Formula, System, Theory, Remark, Zr character of the CBM [%], Difference in conduction band edge energy between spin channels (minority minus majority) [eV]
"GaAs:Zr (F-43m, [Zr] = 1.4×10²¹ cm⁻³, 6.25% of the Ga sublattice)", "neutral dopants arranged periodically, fixed undoped r2SCAN cell, without spin-orbit interaction", HSE06 on r2SCAN geometries, not checked against measurements, 0.3, 0.017